Computed values

r²SCAN+rVV10 predicts that cubic La3MgO in Pm-3m has an energy of formation of -1.3 eV per atom.
DFT-PBEsol predicts that HoPdGa in Pnma has an energy of formation of -0.9 eV per atom.
Boltzmann equation in r²SCAN gives orthorhombic AgMg2F5 in Cmcm a share of the lattice thermal conductivity that is tunnelling between modes at 300 K by the Boltzmann equation in r2SCAN of 17.52 %, a ratio of the best direction's lattice thermal conductivity to the worst's at 300 K by the Boltzmann equation in r2SCAN of 1.43, a lattice thermal conductivity in its worst direction at 300 K by the Boltzmann equation in r2SCAN of 3.13 W/(m K), a mean width of the phonons, as a share of their frequency, at 300 K by the Boltzmann equation in r2SCAN of 3.84 % and a mean lattice thermal conductivity in r2SCAN at 300 K of 3.66 W/(m K).
DFT-r2SCAN gives half-Heusler MgNiSb a width of the clear window above the lowest plasmon of 0.00 eV, a width of the hyperbolic range of photon energy of 0.00 eV, a chroma C* of 42, a lightness L* of 51.7, a redness a* of 37 and a yellowness b* of -20.
DFT-r2SCAN predicts that hexagonal CoAl6Si2 in P-62m has a shear modulus of 69 GPa and a Young's modulus of 169 GPa.
G₀W₀@r²SCAN predicts that NbO in Pm-3m has a narrowing of the bands at the Fermi level by G0W0 from r2SCAN of 3 %, an occupied bandwidth by G0W0 from r2SCAN of 9.49 eV and a quasiparticle weight Z at the Fermi level by G0W0 from r2SCAN of 0.688.
r²SCAN+rVV10 gives the (0001) surface of Li3YIn4 in R-3m a surface energy of 0.8 J/m².
PBEsol, with the gap widened to HSE06's gives pyrite-type CdS2 an electronic permittivity with the gap widened to HSE06's of 6.7 and a static permittivity with the gap widened to HSE06's of 13.7.
r²SCAN, for the best-conducting or the mean polarisation predicts that orthorhombic YNiC2 in Amm2 has a photon energy at which transitions between bands give an ε2 of 1 for the best-conducting or the mean polarisation of 0.40 eV.
r²SCAN+U gives triclinic Ti2V2O7 in P-1 a net moment of 0.0 μB per atom.
r²SCAN+DMFT at 600 K with a fixed double counting predicts that rhombohedral ScHf3Co8 in R3m (remark: with mostly assumed scattering) has a paramagnet's electronic thermal conductivity at 600 K by DMFT of 21.4 W/(m K).
DFT-HSE06 predicts that orthorhombic Sr2Ta2O7 (strontium pyrotantalate) in Cmcm (remark: without LO-TO splitting) has a top optical phonon of 889 cm⁻¹.
PBE0 predicts that orthorhombic SrDy2O4 in Pnma (remark: 4f levels left out) has a theoretical least direct gap of 6.00 eV and a theoretical band gap with spin-orbit coupling of 5.99 eV.
G₀W₀@r²SCAN predicts that orthorhombic LuPtSi2 in Cmcm has a lifetime of electrons at 2 eV by G0W0 of 15.3 fs, an inelastic mean free path of electrons at 2 eV by G0W0 of 7.4 nm, an inelastic mean free path of electrons at 5 eV by G0W0 of 1.2 nm, a lifetime of holes at 2 eV by G0W0 of 10.0 fs and an inelastic mean free path of holes at 2 eV by G0W0 of 6.27 nm.
DFT-r2SCAN predicts that rhombohedral AgNO3 (silver nitrate) in R3c has a density of 4.49 g/cm³, an energy above competing phases of -64 meV/atom and a cohesive energy of 3.53 eV/atom. Measurements on AgNO3 (orthorhombic, Pbca) find a density of 4.35 g/cm³.
DFT-r2SCAN predicts that orthorhombic Pr3GaGe3(001) surface in Imm2 has a surface energy of 0.8 J/m².
DFT-r2SCAN predicts that Zn3In2F8 in C2/m has a net moment of 0.0 μB per atom.
AMSET without the carriers' screening of phonons (r²SCAN's bands fitted to HSE06's, with spin-orbit coupling) predicts that wurtzite zinc sulfide has a share of polar phonons in the pure crystal's scattering of holes at 600 K of 97 %, a ratio of the best axis's peak power factor with holes at 600 K by AMSET to the worst axis's at that doping of 1.1, a peak power factor with holes at 600 K by AMSET along the best axis of 13.9 μW/(cm K²), a conductivity with 10¹⁹ holes per cm³ at 600 K by AMSET of 11 S/cm and a mobility with 10¹⁹ holes per cm³ at 600 K by AMSET of 7 cm²/(V s).
DFT-r2SCAN gives monoclinic Hf2Se3(010) surface in Cc a surface energy of 0.7 J/m².
DFT-r2SCAN predicts that Zr6ON2 in Pnnm has a spread of the superconducting gap over the Fermi surface in r2SCAN of 48 %, a coherence length without defects in r2SCAN of 40 nm, a London penetration depth without defects in r2SCAN of 112 nm, a product of λ and the phonons' mean square energy in r2SCAN of 539 meV² and a logarithmic mean energy of the phonons that couple of 23.2 meV.
DFT-HSE06 predicts that Ag2BeSnS4 in I-42m has a least vertical distance from the electrons' band to the next, near its edge, in HSE06, up to 5 eV of 1.63 eV.
DFT-HSE06 gives orthorhombic Ba3TeO4Br2 in Amm2 a theoretical least direct gap of 4.79 eV.
r²SCAN+rVV10 gives monoclinic Sr3Ge2As4 in P2_1/c an energy of formation of -1.0 eV per atom.
r²SCAN with spin-orbit coupling gives tetragonal Hf2GeSb3 in P-4m2 a mean spin splitting at the Fermi level in r2SCAN of 35 meV.